First-principles data

antimony pentoxide (1 1 0) (C2/c, #15) by r2SCAN -> specific surface energy 1.11 J/m2
Ca$_{2}$AlGe$_{2}$ (0 1 0) (Ibam, #72) by r2SCAN -> specific surface energy 0.53 J/m2
Y$_{15}$MoAu$_{16}$ (1 0 0) (Fm$\bar{3}$m, #225) by r2SCAN -> specific surface energy 1.34 J/m2
BaAu2Bi2 (P21/m), (111) surface by r2SCAN -> specific surface energy 0.45 J/m2
Hg$_{2}$InBi$_{5}$ (1 1 0) (Cm, #8) by r2SCAN+rVV10 -> specific surface energy 0.42 J/m2
Y$_{2}$NiInGe$_{5}$ (1 1 5) (Amm2, #38), spin polarisation off by r2SCAN -> specific surface energy 0.95 J/m2
CdFe$_{2}$O$_{4}$ spinel ferrite (3 1 1) by r2SCAN+U+rVV10 (remark: may be polar) -> specific surface energy 1.49 J/m2
CaSc2O4 (Fd-3m), (100) surface by r2SCAN+U+rVV10 (remark: may be polar) -> specific surface energy 1.92 J/m2
Sc$_{4}$TiCo$_{5}$ (1 1 1) (P4/mmm, #123) by r2SCAN -> specific surface energy 2.05 J/m2
V6Fe7 (R-3m), (02-21) surface by r2SCAN -> specific surface energy 2.62 J/m2
Hf4VN4 (I4/m), (100) surface by r2SCAN -> specific surface energy 2.05 J/m2
ScTeSe$_{4}$ (3 1 0) (C2/m, #12) by r2SCAN+rVV10 -> specific surface energy 0.19 J/m2
CuScS2 (P3m1), (10-12) surface by r2SCAN+rVV10 -> specific surface energy 0.72 J/m2
Cu5O2(AsO4)2 (P-1), (101) surface by r2SCAN+U+rVV10 -> specific surface energy 0.94 J/m2
LaMnO3 (Pnma), (100) surface by r2SCAN -> specific surface energy 1.08 J/m2
ZnGaPbBi$_{3}$ (1 0 3) (Imm2, #44) by r2SCAN+rVV10 -> specific surface energy 0.45 J/m2